Simulation summary

Task: estimate the r2SCAN+rVV10, for the best-conducting or the mean polarisation result for CaY6Bi2MgSe6 (Fm-3m).
Answer: lowest plasmon energy (best-conducting or mean polarization) 1.68 eV

Task: estimate the GGA-PBEsol result for cubic Ag<sub>12</sub>Al<sub>4</sub>Ge<sub>16</sub>Mg<sub>13</sub>(100) surface (I-43m, cubic).
Answer: γ<sub>surf</sub> 0.59 J/m^2

Task: estimate the r²SCAN result for cubic Eu<sub>2</sub>FeH<sub>6</sub> (Fm-3m, cubic).
Answer: ΔE<sub>f</sub> -0.58 eV atom⁻¹

Task: estimate the r²SCAN result for monoclinic K<sub>4</sub>Pr<sub>2</sub>S<sub>5</sub>Se<sub>2</sub> (P2, monoclinic).
Answer: incompressibility 31 GPa

Q: What does GGA-PBEsol give for cubic InNb<sub>6</sub>Sb(210) surface (Pm-3, cubic)?
A: The work function φ is 4.11 eV.

Q: What does r²SCAN give for monoclinic AlCa<sub>2</sub>O<sub>6</sub>Sb(100) surface (P2<sub>1</sub>/c, monoclinic)?
A: The γ<sub>surf</sub> is 1.62 J/m^2.

Task: estimate the AMSET (on r2SCAN's bands) result for orthorhombic O<sub>4</sub>SnZr (Pca2<sub>1</sub>, orthorhombic) (wavelength: 193, thickness: 1200, diameter: 40, bias: 3, gap: HSE06, bands: semilocal).
Answer: electron mobility (μ<sub>e</sub>) in the PD 76.8 cm² V⁻¹ s⁻¹ and hole mobility in the photodiode 4.9 cm² V⁻¹ s⁻¹

Q: What does Boltzmann equation in PET-MAD, on a structure that the potential relaxed and DFT didn't give for monoclinic AlO<sub>4</sub>W (C2/m, monoclinic) (temperature: 300, grain: 50)?
A: The ratio of coherences' conductivity κ<sub>C</sub> to total lattice thermal conductivity at 300 K (Boltzmann equation, machine-learned force field) is 1.48 %, the fractional four-phonon scattering rate Γ<sub>4</sub>/Γ<sub>tot</sub> of heat-carrying phonons at 300 K from the Boltzmann transport equation (BTE) using an ML interatomic potential is 2.7 %, the κ-weighted median phonon MFP (MLIP, BTE, 300 K) is 62.9 nm, the MLIP lattice thermal conductivity in the a direction at 300 K from the phonon BTE is 24.61 W/m-K, the BTE-calculated LTC along the b axis at 300 K using a machine-learning force field (MLFF) is 42.56 W/m-K and the c-axis phonon thermal conductivity κ<sub>ph</sub> at T = 300 K (Boltzmann transport equation, MLFF) is 23.64 W/m-K.

Task: estimate the r²SCAN result for Nd7Cu8O16 (I4/mmm).
Answer: rigidity modulus 60 GPa and modulus of elasticity in tension 159 GPa

Q: What does HSE give for triclinic Ca<sub>2</sub>Cl<sub>2</sub>F<sub>12</sub>Ge<sub>3</sub> (P1, triclinic)?
A: The calculated smallest direct band-gap energy E<sub>g</sub>,dir is 5.50 eV.

Task: estimate the MPB, on r2SCAN with the gap of HSE06 result for cubic beryllium diboride (F-43m, cubic).
Answer: smallest centre-to-centre separation of a waveguide pair at λ = 1550 nm 949 nm

Task: estimate the r2SCAN+rVV10 result for orthorhombic GaNaSb<sub>4</sub> (F222, orthorhombic).
Answer: V/N 31.8 Å³/atom